* ordered Hf0.6Zr0.4Se2, nanosheet: HSE06 hybrid DFT electron affinity χ 4.92 eV
* Co7Nb4Ti2 in R3m, substitutional tantalum impurity at the titanium site (15-fold site), 1/8 substitution: r2SCAN meta-GGA substitution energy E_sub 0.16 eV
* Ti2TaO6 in P42/mnm: HSE06 hybrid DFT (remark: doubtful: it includes the strain energy of another functional's geometry) ΔHf -3.09 eV/atom
* (1 0 0) Ga2In3As3Sb2 surface in Imm2, d_slab = 8.6 Å: r2SCAN+D3(BJ)+SOC (remark: doubtful: it includes the strain energy of another functional's geometry) specific surface energy 0.60 J/m²
* rhombohedral bismuth selenide in R-3m, substitutional yttrium impurity at the bismuth site, 1/14 substitution: DFT-LDA (remark: doubtful: it includes the strain energy of another functional's geometry) substitution energy E_sub -3.59 eV
* ZnTe in F-43m, Be substituting for Zn, 1 in 16: HSE06 hybrid DFT calculated widest band gap in the vicinity of the Fermi level 2.279 eV, calculated energy gap between occupied and unoccupied states 2.279 eV; vs measured: undoped ZnTe (cubic, F-43m): band gap = 2.25 eV (300 K)
* Al4GaAu3La2 in C222, substitutional lutetium impurity at the lanthanum site, 1/6 substitution: AM05 (remark: doubtful: it includes the strain energy of another functional's geometry) substitution energy E_sub 0.80 eV
* WO3 in P4/nmm, Ir substituting for W, 1 in 8: DFT (PBEsol) (remark: doubtful) substitution energy E_sub 7.16 eV
* ordered Rb0.5Li0.5Cl in P4/nmm, substitutional bromine impurity at the chlorine site (4-fold site), 12.5% Br-doped: HISS calculated widest band gap in the vicinity of the Fermi level 6.210 eV, calculated energy gap between occupied and unoccupied states 6.210 eV
* Ti2ScLaO6 in R3: MACE-MPA-0 (machine-learned potential) elastic stiffness constant C44 45.52 GPa, isotropic Poisson ratio (VRH) 0.340, polycrystalline longitudinal elastic wave velocity vl 6.476 km/s, polycrystalline transverse sound velocity 3.190 km/s, Debye characteristic temperature from elastic data 463.8 K
* Sc2MnS4 in Fd-3m, neutral Sc vacancy, 28-atom cell: B1WC (remark: not the ground state) calculated widest band gap in the vicinity of the Fermi level 1.078 eV, calculated energy gap between occupied and unoccupied states 0.000 eV, M_tot per cell 17 Bohr magnetons, largest local magnetic moment (spin contribution) 4.339 Bohr magnetons
* (11-20) CuRhIrBa surface in R3m, d_slab = 8.7 Å: DFT-LDA D(E) averaged from about 0.2 eV below to about 0.2 eV above EF 1.064 states/eV per atom, largest local magnetic moment (spin contribution) 0.001 Bohr magnetons